Q: What does PET-OMat-S (machine-learned potential) give for Hf2VIn [No. 123]?
A: The bulk elastic modulus is 104 GPa.

Task: estimate the PBEsol+D3(BJ) result for GaAl2P2As [P3m1].
Answer: calculated minimum vertical band gap 1.676 eV

Q: What does r²SCAN give for Hg2Zn3Se4Te [R3m] (-0.5% biaxial strain in the (0001) plane)?
A: The lowest q = 0 optical phonon frequency ν_opt (minus sign if imaginary) is 16.61 cm⁻¹.

Q: What does HSE give for KLaTl2I6 [No. 146]?
A: The calculated band gap is 3.98 eV.